DFT results

We ran HSE06 on a Ge dangling bond (backed by three Ge) near the interface of GeO2 on Ge(001) (model 2) (2.3 Å into the Ge from interface 1) (remark: one site in one model; one charge is only metastable; this method failed its lab check on Si and SiC) and found that its vertical level above valence band of Ge (charge +1 to 0) is 0.11 eV, its relaxation energy after the vertical transition (charge +1 to 0) is 0.34 eV and its mass-weighted displacement ΔQ between the charge states (+1/0) is 5.1 amu^½ Å.

When a Ge dangling bond back-bonded to three Ge atoms near the HfO2/Ge(001) interface (in the germanium, 0.4 Å away from interface 1 with HfO2, top (001) face) is calculated with HSE06 (remark: one site in one model; this method failed its lab check on Si and SiC; includes rebonding), the vertical level above valence band of Ge (charge 0 to -1) is 0.40 eV, the relaxation energy after the vertical transition (charge 0 to -1) is 0.33 eV and the mass-weighted displacement ΔQ between the charge states (0/-1) is 4.4 amu^½ Å.